DFT results

crystal & space group & functional & remark & energy of mixing from TaNb3B4 and TaNb3C4 in the Cm structure [meV/atom] \\
\hline
TaNb3BC3 & Cm & PET-OMat-S (machine-learned potential) & doubtful: the cell and its end members may not have kept one structure & 450.5 \\
TaNb$_{3}$B$_{3}$C & Cm & WC & doubtful: it includes the strain energy of another functional's geometry & 169.6 \\